Computed values

[HSE06] rhombohedral Ca2AlSbO6 [R-3]: calculated energy band gap = 5.08 eV
[r2SCAN] tetragonal NaLi2Sc5W10Mo2 [P4mm]: crystallographic density D_x = 9.85 g/cm^3, cohesion energy = 5.71 eV atom⁻¹, DOS at E_F = 0.583 per eV per atom
[r2SCAN] triclinic NiIn14Ge6S28 [P-1], (100) facet: specific surface energy = 0.29 J/m²
[RPBE] Ni3ZnGa2 [P-3m1], slab: large: ΔE_H (RPBE) = -0.27 eV, energy of adsorption of CH3 (GGA-RPBE) = 1.14 eV, RPBE adsorption energy difference ΔE_H − ΔE_CH3 = -1.41 eV
[r2SCAN] Mn6In2O9 [P-31m]: shear modulus of elasticity = 54 GPa, Young's modulus of elasticity = 143 GPa
[r2SCAN] rhombohedral VCo3Cu [R-3m], (0001) facet: specific surface energy = 1.66 J/m²
[HSE06] GaAlSb2 [R3m]: calculated energy band gap = 0.99 eV
[r2SCAN] orthorhombic Sc3Ni2Si3 [Cmcm], (041) facet, nonmagnetic calculation: specific surface energy = 1.56 J/m²
[r2SCAN] cubic TaFeRu2 [Fm-3m], (111) facet: E_vac − E_F = 4.22 eV
[r2SCAN] monoclinic Mg2PdO4 [Cm]: V/N = 10.9 Å³/atom
[r2SCAN, against HSE06's band edges] orthorhombic BeSiAs2 [Pmc21], H_i: E_C − E_D = 0.62 eV, acceptor ionization energy ΔE_A from the valence band edge = 0.61 eV, deepest defect level measured from the nearest band edge = 0.61 eV, defect formation energy of interstitial hydrogen in the +1 charge state for E_F at the top of the valence band = 1.51 eV
[r2SCAN] cubic Fe3Co8Ni12B6 [Fm-3m], (111) facet: adsorption energy of the undissociated H2O molecule with the r²SCAN meta-GGA = -0.80 eV